Simulation summary

At the HSE06 hybrid DFT level, H_i in amorphous InGaZnO4 generated with a cooling rate of 270 K/ps (remark: a learned potential made the glass; not checked against measurements; the RPA puts such levels lower in energy; some of its traps are shallow in r2SCAN, and may ionise in a larger cell) shows a standard deviation over sites of the transition level (+1/-1) of 0.22 eV and a standard deviation over sites of the transition level (+1/-1, after any downhill hop at each charge) of 0.21 eV.